Computed values

compound  space group  system  theory  remark  lowest optical phonon at the zone centre (negative if imaginary) [cm⁻¹]
monoclinic SrAsPN4  Cc  -  PET-MAD-S 1.6 (machine-learned potential)  -  98.16
cubic CdAl3N  Pm-3m  lattice fixed to that of CdSc3N  HSE06  -  -257.3
L12 AlCu3  -  -  PBEsol  -  166.1
tetragonal TaAgPtZn  I-4m2  -  HSE06  doubtful: it relaxed to a cell whose proportions differ from the given one's by over 8%  107.9